Calculated properties

We ran PBEsol on rescaled r2SCAN geometries on cleavage fracture on a (100) plane decorated with S_N substitutional defects in TiN in Fm-3m (S at 2.79 atoms per nm² = 1 per 4 primitive cells of the plane, no net charge, fracture between atomic planes spaced 2.12 Å, Ti+N-terminated on both sides) (remark: not checked against measurements) and found that its change in the relaxed work of separation per S atom (its segregation energy from the crystal to the new surface, negative if it embrittles) is -3.42 eV, its relative change in the relaxed work of separation (from the pure crystal's) is -52.0 % and its relaxed work of separation (both faces together) is 1.429 J/m².